DFT results

shorted capacitor of wurtzite Al0.67Sc0.33N (0001) on Mo(110) and under Ti-ended TiN(111), 8 cation planes thick, ordered alloy with zigzag chains of the rarer cation, bcc Mo and rock-salt TiN strained to fit the film, abrupt single-domain model, polarized away from the top interface, at the interface that the polarization points toward by r2SCAN+rVV10 (remark: not checked against measurements; the top electrode is strained by up to 5.6%) → areal density of Sc(film)–Mo(electrode) contacts 18.1 per nm², minimum Sc(film)–Mo(electrode) interatomic distance d_min 2.78 Å, mean contact distance between the film's scandium and the electrode's molybdenum atoms 3.49 Å